First-principles data

compound  space group  case  functional  remark  result
AlGa2In2As5  R3m  (0001) plane strained biaxially by +1%  PET-MAD-S 1.6 (machine-learned potential)  -  atomic volume 25.4 Å^3/atom
InGaAl2Sb4  P-4m2  -  r2SCAN meta-GGA  without LO-TO splitting  highest phonon wavenumber at q = 0 (without LO–TO splitting) 328 cm⁻¹